Calculated properties

crystal; case; functional; remark; result
low-cristobalite SiO₂(101) with 4.9 single silanol groups per square nanometre; "reaction O-SiHCl2* + NH3 → O-SiHCl(NH2)* + HCl (co-reactant's ligand exchange; following O-H* + SiHCl3 → O-SiHCl2* + HCl; the grafted Si is bonded to one O of the surface), 1.63 nm² cell"; transition-state theory on rev-vdW-DF2//r2SCAN+rVV10; "r2SCAN+rVV10 missed its lab check on barriers; the products lie above the transition state"; "log10[k(300 °C)/s⁻¹], starting from the adsorbed state 8.5; log10[k(400 °C)/s⁻¹], starting from the adsorbed state 9.0"
H-terminated Si(001)-(2×1) except at the reaction site; reaction SiH3Cl(g) → SiH3* + Cl* (dissociative adsorption) at neighbouring atoms of two dimers in one row (bare Si and bare Si), 2.36 nm² cell; transition-state theory on HSE06-D3(BJ)//r2SCAN+rVV10; r2SCAN+rVV10 missed its lab check on barriers; "log10[k(800 °C)/s⁻¹], starting from the adsorbed state 11.0; log10[k(1000 °C)/s⁻¹], starting from the adsorbed state 11.1"
β-Si3N4(0001) with 6.0 NH2 and 6.0 NH per nm²; reaction Mo(CO)6 → Mo(CO)5* + CO (neutral ligand's displacement), 1.50 nm² cell; transition-state theory on HSE06-D3(BJ)//r2SCAN+rVV10; not checked against measurements; "log10[k(300 °C)/s⁻¹], starting from the adsorbed state 0.6; log10[k(400 °C)/s⁻¹], starting from the adsorbed state 2.4"
Si(110) surface with all other surface sites capped by H; reaction Br* + H* → HBr(g) (recombinative desorption) at two bonded surface atoms (Ge-Br and Ge-H), 1.25 nm² cell; transition-state theory on HSE06-D3(BJ)//r2SCAN+rVV10 with a ωB97M-V cluster correction; "r2SCAN+rVV10 missed its lab check on barriers; the products lie above the transition state"; "log10 of the rate constant in s⁻¹ at 400 °C -2.7; log10 of the rate constant in s⁻¹ at 600 °C 1.0; log10 of the rate constant in s⁻¹ at 800 °C 3.3; log10 of the rate constant in s⁻¹ at 1000 °C 4.9"
Cl-terminated Si(001)-(2×1) under −1.5% in-plane strain; "reaction C (second layer) + Si (top layer) → C (top layer) + Si (second layer) (direct exchange between the top two layers; the two bonded atoms swap places directly, with no adatom or vacancy to help), 2.29 nm² cell"; transition-state theory on RPBE//r2SCAN+rVV10; not checked against measurements; "log10 of the rate constant in s⁻¹ at 400 °C -11.7; log10 of the rate constant in s⁻¹ at 600 °C -5.9; log10 of the rate constant in s⁻¹ at 800 °C -2.3; log10 of the rate constant in s⁻¹ at 1000 °C 0.2"
(001)-(2×1) surface of Ge, clean away from the reaction site; "reaction SiH2* → SiH* + H* (decomposition of an adsorbed fragment; the group's H moves to a surface Ge atom that is bonded to its site) bridging neighbouring atoms of two dimers in one row (Ge and Ge), 2.56 nm² cell"; transition-state theory on HSE06-D3(BJ)//r2SCAN+rVV10; r2SCAN+rVV10 missed its lab check on barriers; "log10 of the rate constant in s⁻¹ at 300 °C 3.4; log10 of the rate constant in s⁻¹ at 400 °C 4.9; log10 of the rate constant in s⁻¹ at 500 °C 6.0"
hydroxylated m-HfO₂(001), OH_br density = 7.6 nm⁻² (br = bridging); "reaction O-H* + (O)2Hf(NMe2)2* → (O)3Hf(NMe2)* + HNMe2 (later ligand exchange; following O-H* + Hf(NMe2)4 → O-Hf(NMe2)3* + HNMe2 and then O-H* + O-Hf(NMe2)3* → (O)2Hf(NMe2)2* + HNMe2; the grafted Hf is bonded to three O of the surface), 1.06 nm² cell"; transition-state theory on HSE06-D3(BJ)//r2SCAN+rVV10; "r2SCAN+rVV10 missed its lab check on barriers; may be largely strain"; "log10 of the rate constant in s⁻¹ at 100 °C 4.9; log10 of the rate constant in s⁻¹ at 200 °C 6.8; log10 of the rate constant in s⁻¹ at 300 °C 8.0; log10 of the rate constant in s⁻¹ at 400 °C 8.8"
otherwise H-covered Si(001)-2×1; "reaction SiH2Cl2(g) → SiH2Cl* + Cl* (dissociative adsorption; SiH2Cl goes to the Sn atom and Cl to the Si atom) at the two atoms of one dimer (bare Si and bare Sn), 2.36 nm² cell"; transition-state theory on rev-vdW-DF2//r2SCAN+rVV10; "r2SCAN+rVV10 missed its lab check on barriers; a barrierless path may exist"; "log10[k(800 °C)/s⁻¹], starting from the adsorbed state 9.9; log10[k(1000 °C)/s⁻¹], starting from the adsorbed state 10.2"
GaN(0001) with co-adsorbed H on surrounding sites; reaction OH* + H* → H2O(g) (recombinative desorption) at two neighbouring top atoms (Ga-OH and Ga-H), H on three top atoms in four, 1.05 nm² cell; transition-state theory on r2SCAN+rVV10; "this method missed its lab check on barriers; the products lie above the transition state"; "log10 of the rate constant in s⁻¹ at 700 °C 4.4; log10 of the rate constant in s⁻¹ at 900 °C 5.8; log10 of the rate constant in s⁻¹ at 1100 °C 6.8"